First-principles data

Mg₂Cd₃Se₃Te₂ (space group R3m), -3% equibiaxial strain in (101̄0) by r2SCAN → hole mass (harmonic mean over directions) 0.339 m_e, energy relative to the unstrained cell 12.01 meV/atom, mean in-plane stress, positive in tension -2.028 GPa
C₁₂H₄Cl₄S₄ (space group P2₁/c), at 1 gigapascals by LDA (remark: doubtful) → hole mass (harmonic mean over directions) 5.130 m_e